| Crystal | Symmetry | Case | Method | Remark | Result |
|---|---|---|---|---|---|
| adlayer of acac on Si-terminated CoSi2(111) | - | 1.12 nm² cell, acac: acetylacetonate | rev-vdW-DF2 | not checked against measurements; the surface itself rearranges | average formation energy per adsorbate at a coverage of 3.6 nm⁻², relative to gas-phase CH<sub>4</sub>, H<sub>2</sub>O and H<sub>2</sub> 4.56 eV |
| low-density amorphous InGaZnO<sub>4</sub> (4.75 g/cm³) | - | Ga atom (bonded to 4 O; 3.87 Å from the defect) at an O vacancy (charge 0; the missing O was bonded to 1 Ga and 2 Zn; nearest metals Ga at 1.5 Å, Zn at 1.7 Å, Zn at 2.8 Å, In at 3.1 Å and Ga at 3.6 Å) | HSE06 on r2SCAN geometries | such values missed their lab check; a learned potential made the glass | ⁷¹Ga C_Q -9.6 MHz |
| isolated neutral N–Sc diatomic system | - | head-on impact, CM-frame energies, lowest electronic state obtained | scalar-relativistic MP2 | not checked against measurements; the basis may hold a barely bound electron too tightly | r<sub>min</sub> at 300 eV 0.544 Å |
| Ti-substituted wurtzite ZnO (cation-site fraction 4.17%) with compensating cation vacancies (cation-site fraction 4.17%) | - | zero pressure, one Zn<sub>44</sub>Ti<sub>2</sub>O<sub>48</sub> SQS | HSE06 hybrid DFT | not checked against measurements | √(C<sub>33</sub>^D/ρ) 6.10 km/s |
| 180°-twisted PtSe<sub>2</sub> bilayer shifted halfway from AbC AcB to AbC BaC stacking | - | site order: bottom to top, uppercase = anion | optB86b-vdW | not checked against measurements; sensitive to the choice of valence shells | stacking energy ΔE<sub>stack</sub> relative to the AbC AcB registry 30.19 meV per unit cell; d<sub>int</sub> (distance between the layers' facing atomic planes) 2.965 Å |
| Al3Sc | Pm-3m | 0.2 at.% excess Al | RPBE + dilute-defect thermodynamics | the same calculation in r2SCAN missed its lab check on diffusion in compounds; a lower path may exist | Q<sub>eff</sub> (E<sub>f</sub> + E<sub>m</sub>) for diffusion via Sc vacancies at 300 °C 3.22 eV; total effective activation energy for diffusion by vacancy pairs (divacancies) at 300 °C, formation plus migration 3.12 eV |
| Si | - | Tc in an interstitial position, charge -1, spin 1, about Td symmetry, nucleus: Si with 4 Si at 2.35 to 2.36 Å, 5.93 Å from the atom with the most spin, mean of 12 alike | r2SCAN on HSE06 geometries | sensitive to the k-mesh; the isotropic part lacks core polarization | A<sub>iso</sub>(²⁹Si) -6.55 MHz; b(²⁹Si) (A∥ = a + 2b) -0.40 MHz |
| clean AlN(0001)-2×2 with Al adatoms | - | reaction GeH4(g) → GeH3* + H* (dissociative adsorption; GeH3 goes to the Al rest atom and H to the Al adatom) at an adatom and the nearest rest atom (bare Al and bare Al), 1.00 nm² cell | rev-vdW-DF2//r2SCAN+rVV10 | not checked against measurements; one fragment hasn't reached its own site; other bonds change too; the product isn't quite the equation's | reaction energy relative to the separated reactants -1.57 eV |
| Zn at the Σ7 (21-30)[0001] symmetric tilt grain boundary in hcp Ru | - | substituting for Ru 2.7 Å from the boundary plane, one solute atom per 0.61 nm² | r2SCAN meta-GGA | this method missed its lab check | E<sub>seg</sub> relative to a substitutional site in bulk Ru (negative if bound) -0.50 eV |
| SiO<sub>2</sub>(101) (α-cristobalite, single SiOH: 4.9 nm⁻²) | - | Cl atom (in Cl4H2NSi2; bonded to Si; Cl-Si 2.03 Å; one of 3 alike) of the adsorbed product of the step O-Si(SiCl3)Cl2* + NH3 → O-Si(SiCl3)Cl(NH2)* + HCl (earlier: Si2Cl6 binds at O-H and loses Cl as HCl; SiCl3 = trichlorosilyl), adsorbate coverage of 0.61 per nm² | HSE06 ΔSCF on r2SCAN+rVV10 geometries | not checked against measurements; the product may have lower forms | Cl 2p3/2 core-level shift with respect to Si-bound Cl in gaseous Si<sub>2</sub>Cl<sub>6</sub> -0.32 eV |
| freestanding (001)-oriented tetragonal Hf<sub>0.5</sub>Zr<sub>0.5</sub>O<sub>2</sub> (P42/nmc) thin film with a thickness of 6 cation layers | - | indexed on a 3.6 × 3.6 × 5.2 Å cell, Hf and Zr in alternate planes, at +3% biaxial strain, bare, held to its symmetry | one-shot HSE06 on r2SCAN+rVV10 orbitals and geometries | not checked against measurements; keeps its phase only while its symmetry is held; the k-mesh can miss a band edge | VBM depth below the mean vacuum level of the two faces 7.97 eV; mean electron affinity of the two faces 2.88 eV; calculated band gap (counting any surface states) 5.09 eV |
| amorphous fluorinated silicon oxide (SiOF) with 7 at.% fluorine (simulation cell Si<sub>36</sub>F<sub>8</sub>O<sub>68</sub>) | - | one triplet O2 molecule, bottleneck of one cell, d(center–nearest atom) = 2.51 Å in the unperturbed host, guest–host d<sub>min</sub> = 2.64 Å for O···F | r2SCAN on r2SCAN+rVV10 geometries | not checked against measurements; the glass is a bond-switching model; the search can miss sites where the gas takes an electron or reacts | percolation barrier for permeation through the glass, measured from the free gas 0.20 eV; energy barrier for diffusion along the easiest path through the glass (highest point minus lowest-energy site) 0.30 eV |
| isolated neutral Mg–Rb diatomic system | - | head-on impact, CM-frame energies, lowest electronic state obtained | scalar-relativistic LDA | not checked against measurements | r<sub>min</sub> at 1000 eV 0.4868 Å; r<sub>min</sub> at 3000 eV 0.3177 Å |
| reaction Rh(C2H4)2(acac)(g) + 3 (CH3)2NNH2(g) → Rh(s) + 3 CH3NCH2(g) + 2 C2H4(g) + 3 HCN(g) + 2 CO(g) + 13/2 H2(g) | - | acac: acetylacetonate | r2SCAN+rVV10//rev-vdW-DF2 | this method missed its lab check, putting depositions too far uphill | ΔE<sub>elec</sub> of reaction 10.20 eV; reaction free energy at 200 °C with each gas at 1 bar -0.51 eV; reaction free energy at 300 °C with each gas at 1 bar -2.32 eV; reaction free energy at 400 °C with each gas at 1 bar -4.14 eV |
| InMe3 adsorbed on bare cubic TaN(100), distorted | - | coverage 0.65 per nm², reacted: split into InCH3 (on Ta) and 2 × CH3 (on Ta), 2 In-C bonds opened | rev-vdW-DF2 | the same calculation in r2SCAN+rVV10 missed its lab check; the thin slab distorts; the surface is metastable, as it has a lower form; other products may be lower | reactive adsorption energy relative to the gas-phase molecule (negative = exothermic) -2.66 eV |
| coincidence interface of Cu(111) with two sheets of graphene | - | lattice-matched at 12:13 surface cells with a 16.1° twist, mismatch strain of -1.5% and -1.5% taken up by graphene | r2SCAN+rVV10 | an idealized interface | shortest Cu–C interatomic distance across the interface 3.28 Å |
| pristine wurtzite ZnO(10-10) | - | reaction ZnCl2(PEt3)* + PEt3(g) → ZnCl2(PEt3)2* at a top Zn atom (originally bonded to 3 O), simulation cell with a 1.34 nm² cross-section parallel to the surface | RPBE//r2SCAN+rVV10 | not checked against measurements; a state may be metastable | reaction energy for uptake of the ligand 0.18 eV |
| beta-SiC | - | H–vacancy complex (H<sub>i</sub>–V<sub>C</sub>), ground-state structure at each charge state q | HSE06 hybrid DFT | not checked against measurements | (0/1+) charge transition level above the VBM 2.07 eV; pressure coefficient of the energy separation from the VBM up to the (+1/0) level 3 meV/GPa; pressure coefficient of the depth of the (+1/0) charge transition level below the conduction band edge -5 meV/GPa |
| gaseous MoH(NH2)I4 | - | - | ωB97X-D3(BJ) | - | dipole moment 1.79 D |
| zincblende SiGe | F-43m, No. 216 | Si-site Ta, chemically ordered alloy, most stable configuration at every charge state | DD-r2SCAN | not checked against measurements | ΔV<sub>rel</sub> (q = +1, E<sub>F</sub> = E<sub>V</sub>) -2.2 Å^3; relaxation volume ΔV<sub>rel</sub> of the +1 charge state, Fermi energy at the conduction band edge -4.8 Å^3; (dE_f/dε_∥)_min over orientations, (001) biaxial strain, tension positive, q = +1, E<sub>F</sub> = E<sub>VBM</sub> -32 meV/%; maximum dE_f/dε over defect orientations for biaxial tensile strain in the (001) plane, q = +1, E<sub>F</sub> at the VBM 110 meV/%; lowest slope of formation energy vs. tensile strain among defect orientations, uniaxial stress along [110], charge +1, Fermi level at the valence band maximum -69 meV/%; max ∂E<sub>form</sub>/∂ε for [110] uniaxial stress, tension positive, maximum taken over orientations, charge state q = +1, ε<sub>F</sub> = VBM 94 meV/% |
| Si<sub>2</sub>N<sub>2</sub>O (amorphous) | - | reaction Si-O + H2 → Si-H + H-O of one molecule with one Si-O bond, at a typical Si–O–Si linkage of 157°, breaking bond 1.64 Å, target Si bonded to 1 O and 3 N, leaving O to 2 Si | PBE0-D3(BJ) on r2SCAN+rVV10 geometries | not checked against measurements; a learned potential made the glass | pre-reaction complex (PRC) formation energy from the free gas molecule and the empty glass host 0.01 eV |
| SiH2Cl2 adsorbed on hydroxylated monoclinic ZrO2(-111), with 4.5 bridging OH per nm² | - | coverage 0.75 per nm², intact | r2SCAN+rVV10 | not checked against measurements; at best metastable, as a reacted form is lower in r2SCAN+rVV10; a bond of the surface opens | adsorption energy E<sub>ads</sub> (negative = exothermic) -1.85 eV |
| amorphous HfO<sub>2</sub> surface bearing 6.7 OH groups per nm² | - | reaction O-H* + HfCl4 → O-HfCl3* + HCl at a full inhibitor layer of trimethoxy(propyl)silane (bound by Si(nPr)(OMe)3 + H* → SiC5H13O2* + CH4O; 2.5 per nm²), 1.19 nm² slab cell, gas phase at 10 Pa | transition-state theory on rev-vdW-DF2//r2SCAN+rVV10 | not checked against measurements; from a constrained structure, not a true saddle; one patch of a glass that a learned potential made; the true top may be higher; with estimated vibrations | log10 of the net turnover frequency in s⁻¹ at 150 °C, neglecting competing reactions -10.5; log10 of the net turnover frequency in s⁻¹ at 250 °C, neglecting competing reactions -8.7; log10 of the net turnover frequency in s⁻¹ at 350 °C, neglecting competing reactions -7.5 |
| beta-Si<sub>3</sub>N<sub>4</sub> | - | Ti–Mg complex (Ti<sub>Si</sub>–Mg<sub>Si</sub>), charge -2, C1 symmetry, local vibrational mode: the 2nd highest of 4, mostly of atoms other than the defect's Mg | r2SCAN meta-GGA | may lie within the host's longitudinal optical band | harmonic vibrational wavenumber 1186 cm-1; harmonic vibrational frequency with one ¹⁴N atom 1.94 Å from the defect's Mg replaced by ¹⁵N 1159 cm-1 |